Calculated properties

We ran HSE06 at r2SCAN's lattice on a F atom occupying an O lattice site paired with a C atom occupying a Si lattice site in α-quartz SiO2 (charge 0, C1 symmetry, local vibrational mode: the 2nd highest of 4, mainly a stretch of Si-F, in a phonon gap) (remark: its lab check passed, but had no case like this) and found that its harmonic wavenumber is 956 cm-1.
When the band of the wag of BH2 bonded to two Si (mixed with the antisymmetric Si-B stretch of BH2 bonded to two Si; bend of SiH bonded to B and two Si; one mode per cell) at the reacting site after the step BH3(g) + H* → BH2* + H2(g) (at a surface Si atom) on hydrogen-terminated Si(001) 2×1 surface (simulation cell of 2.4 nm²) is calculated with PBEsol (remark: the product may have lower forms), the harmonic wavenumber is 746 cm-1.